Sc2RuFeO6 (R3) / DFT (PBE) / largest atomic spin magnetic moment: 3.449 Bohr magnetons
CoPtPdNi (Pm), +1% biaxial strain in the (001) plane / DFT (PBEsol) / distance from nickel to the furthest atom in its first coordination sphere: 2.778 angstrom / ε$_⊥$ (normal to the (001) plane): -1.207 %